Relaxed structures from a DFT study of the reaction CH3CHCH2* → CH2CHCH2* + H* on Si-terminated IrSi(011) (axes b < a < c) precovered with 5.1 Cl per nm²

They can include metastable forms and reference structures, such as a clean host or a free molecule. Learned potentials proposed many of the starting structures, and made any amorphous part.

A slab (Cl8Ir48Si48), relaxed in rev-vdW-DF2 with the first 48 atoms held:
104
Lattice="13.176 0 0 -5.5698 11.9409 0 0 0 25" pbc="T T F"
Si 6.923 2.416 6
Si -0.296 2.818 6
Si 2.237 5.401 6
Si 8.194 5.803 6
Si -2.449 8.386 6
Si 3.507 8.788 6
Si 6.04 11.371 6
Si -1.179 11.774 6
Ir 0.398 0.6 6.788
Ir 4.62 2.107 6.788
Ir 8.888 3.585 6.788
Ir -0.066 5.092 6.788
Ir 4.201 6.571 6.788
Ir 8.423 8.078 6.788
Ir -0.485 9.556 6.788
Ir 3.737 11.063 6.788
Ir 6.696 0.194 7.05
Ir 10.963 1.672 7.05
Ir 2.009 3.179 7.05
Ir 6.277 4.657 7.05
Ir -2.677 6.164 7.05
Ir 1.59 7.643 7.05
Ir 5.812 9.15 7.05
Ir -3.096 10.628 7.05
Si 2.703 0.961 7.837
Si 8.66 1.364 7.837
Si 11.193 3.947 7.837
Si 3.973 4.349 7.837
Si 6.506 6.932 7.837
Si -0.713 7.334 7.837
Si 1.82 9.917 7.837
Si 7.777 10.319 7.837
Si 12.434 0.724 8.916
Si 5.215 1.126 8.916
Si 7.747 3.709 8.916
Si 0.528 4.111 8.916
Si 3.061 6.694 8.916
Si 9.018 7.096 8.916
Si -1.625 9.68 8.916
Si 4.331 10.082 8.916
Ir 10.131 0.415 9.704
Ir 1.222 1.894 9.704
Ir 5.444 3.401 9.704
Ir 9.712 4.879 9.704
Ir 0.758 6.386 9.704
Ir 5.025 7.864 9.704
Ir -3.929 9.371 9.704
Ir 0.339 10.849 9.704
Ir 7.51 1.505 9.884
Ir -1.369 2.972 9.887
Ir 2.822 4.487 9.881
Ir 7.121 5.953 9.884
Ir -1.855 7.48 9.892
Ir 2.423 8.934 9.9
Ir 6.635 10.461 9.88
Ir -2.257 11.927 9.956
Si 3.496 2.292 10.725
Si 9.507 2.648 10.71
Si -1.187 5.259 10.724
Si 4.824 5.628 10.715
Si 7.314 8.236 10.71
Si 2.613 11.237 10.711
Si -4.549 11.602 10.748
Si 0.099 8.635 10.756
Si 0.144 2.123 11.919
Si 6.105 2.512 11.927
Si 8.631 5.101 11.921
Si 1.431 5.47 11.886
Si 3.916 8.057 11.915
Si -3.273 8.482 11.887
Si -0.714 11.071 11.889
Si 5.23 11.48 11.912
Ir 5.948 9.231 12.445
Ir 6.876 0.291 12.531
Ir 10.984 1.873 12.501
Ir 2.18 3.272 12.529
Ir 6.294 4.846 12.499
Ir -2.523 6.279 12.522
Ir 1.581 7.811 12.509
Ir -3.054 10.776 12.626
Ir 4.179 1.32 12.716
Ir 8.376 2.855 12.729
Ir 3.683 5.824 12.729
Ir 7.974 7.313 12.746
Ir 3.309 10.278 12.7
Ir 7.49 11.814 12.739
Ir -0.521 4.312 12.766
Ir -0.948 8.878 12.915
Si -0.291 6.6 13.42
Si 9.096 0.637 13.583
Si 1.851 1.067 13.6
Si 4.403 3.606 13.595
Si 10.342 4.015 13.599
Si 5.659 6.995 13.58
Si 8.06 9.585 13.616
Si 1.078 10.016 13.643
Cl -2.203 9.866 14.765
Cl 9.415 0.567 15.624
Cl 4.682 3.507 15.642
Cl 5.439 7.163 15.628
Cl 1.703 1.24 15.655
Cl 10.203 4.261 15.651
Cl 7.861 9.728 15.673
Cl 1.162 10.072 15.71
